Calculated properties

optB88-vdW//rev-vdW-DF2 gives the reaction acac* → CH3C(CH)O* + CH3CO* on Ir(100) (acac: acetylacetonate) (remark: the same calculation in rev-vdW-DF2 missed its lab check) an Ea from the adsorbed reactant of 0.41 eV. rev-vdW-DF2 gives the reaction CCCHCHO* → CHCHCC* + O* on Rh(100) (remark: this method missed its lab check) an Ea from the adsorbed reactant of 1.21 eV. r2SCAN+rVV10//rev-vdW-DF2 gives the reaction CH3CH2OH* → CH3CH2O* + H* on Ru(0001) precovered with 9.8 O per nm² (1.02 nm² cell) (remark: the same calculation in rev-vdW-DF2 missed its lab check on clean surfaces' barriers) an Ea from the adsorbed reactant of 1.34 eV, an ETS − E(separately adsorbed products) of 0.98 eV and a difference in gas-referenced transition-state energy between the covered and clean surfaces (covered − clean) of 0.16 eV. rev-vdW-DF2 gives cleavage of hydrogen from surface-bound CH3NH2, with CH2NH2 and H both staying adsorbed, on Ni2Al3(10-11) terminated by aluminum (remark: this method missed its lab check) an Ea from the adsorbed reactant of 1.36 eV and a transition-state level on the energy profile, with the gas-phase reactant as zero of 0.05 eV. optB88-vdW//rev-vdW-DF2 gives CH3OH* dissociation to CH3O* + H* on C6H6/Mo(110) with 1.7 C6H6 species/nm² (simulation cell of 1.75 nm² in the surface plane) (remark: the same calculation in rev-vdW-DF2 missed its lab check on clean surfaces' barriers) an Ea from the adsorbed reactant of 0.33 eV and an ETS − E(separately adsorbed products) of 1.88 eV. optB88-vdW//rev-vdW-DF2 gives the cleavage of CH3CH(CH3)NCCH3* into CH3CH(CH3)NCCH2* and H* on Al/Cu-terminated η2-CuAl(001) (setting with b shortest and a longest) (remark: the same calculation in rev-vdW-DF2 missed its lab check) an Ea from the adsorbed reactant of 1.05 eV. RPBE//rev-vdW-DF2 predicts that the reaction Ni(tmeda)Cl2* → Ni(CH3N(CH2)CH2CH2N(CH3)CH3)Cl2* + H* on Al-terminated NiAl(100) (tmeda: tetramethylethylenediamine) (remark: the program warned about an electronic state; may be bound too weakly, as this method favours another spin; the barrier may be far too high, as the path may not begin at the reactant's lowest pose; it probably has a faster way to split) has an Ea from the adsorbed reactant of 1.33 eV and a transition-state level on the energy profile, with the gas-phase reactant as zero of -1.97 eV. RPBE//rev-vdW-DF2 gives the reaction Ru(acac)3* → Ru(CH3C(O)CC(CH3)O)(acac)2* + H* on Al-terminated RuAl(100) precovered with 2.5 CH3 per nm² (1.61 nm² cell, acac: acetylacetonate) an Ea from the adsorbed reactant of 2.61 eV and a difference in gas-referenced transition-state energy between the covered and clean surfaces (covered − clean) of -0.19 eV.